ordered Ba0.25Sr0.75S [P4/mmm]
functional: SevenNet-l3i5 (machine-learned potential)
mean atomic volume: 29.5 Å^3/atom

In2GaAlAs4 [Cm]
functional: DFT (PBEsol)
mean atomic volume: 25.3 Å^3/atom

ordered LiSr0.5Ca0.5Bi [P-3m1]
functional: HSE06 hybrid DFT
mean atomic volume: 27.6 Å^3/atom

ordered Zr2Si0.25Ge0.75 [P422]
functional: DFT (PBEsol)
mean atomic volume: 19.3 Å^3/atom

LiClF [I4/mmm]
functional: HSE06 hybrid DFT
mean atomic volume: 15.4 Å^3/atom

CoPdNi4 [Cmmm]
functional: r2SCAN meta-GGA
mean atomic volume: 11.4 Å^3/atom

PbGe2S2Se [Cmc21]
functional: DFT (PBEsol)
mean atomic volume: 24.3 Å^3/atom

V2Nb3N5 [P-6m2]
functional: r2SCAN meta-GGA
mean atomic volume: 10.0 Å^3/atom

Cu2ZrAs2 [P-3m1]
functional: SOGGA11
mean atomic volume: 17.9 Å^3/atom

ordered Mg0.4Zn0.6Se0.8Te0.2 [Imm2], at 6 GPa
functional: DFT (PBEsol)
mean atomic volume: 22.8 Å^3/atom

Ti2VMoN2 [Imm2]
functional: r²SCAN+rVV10
mean atomic volume: 11.8 Å^3/atom

ZrRuFePb [F-43m]
functional: SevenNet-0 (machine-learned potential)
mean atomic volume: 17.0 Å^3/atom

Ba3Ca4O7 [Immm]
functional: rigid-ion Morse (force field)
mean atomic volume: 16.6 Å^3/atom

ordered Sn0.4Si0.2Ge0.4 [Imm2]
functional: r2SCAN meta-GGA
mean atomic volume: 26.8 Å^3/atom

Pb2CGe [I-42d]
functional: DFT (PBEsol)
mean atomic volume: 24.1 Å^3/atom

MgHfNi2 [Fm-3m]
functional: r2SCAN meta-GGA
mean atomic volume: 14.6 Å^3/atom